r²SCAN molecular dynamics gives the recoil ejection of CuCl from the surface of initially bare Cu(100), then modified (added Cl: 1.0 per nm²) (kick along the outward normal to the group CuCl as a whole with ligands that it shared with its neighbours, which has 8 Cu-Cu and 3 Cl-Cu bonds to the surface and whose Cu lies 1.67 Å below the highest atom, 1.01 nm² cell at 0 K, one trajectory after a recoil of 5.193 eV) a magnetic moment summed over the atomic spheres of the CuCl at 16.71 fs of 0.00 μ_B, a magnetic moment summed over the atomic spheres of the CuCl at 34.89 fs of 0.00 μ_B, a magnetic moment summed over the atomic spheres of the CuCl at 54.19 fs of 0.00 μ_B, a magnetic moment summed over the atomic spheres of the CuCl at 80.81 fs of 0.00 μ_B, a magnetic moment summed over the atomic spheres of the CuCl at 107.09 fs of 0.00 μ_B and a magnetic moment summed over the atomic spheres of the CuCl at 142.27 fs of 0.00 μ_B.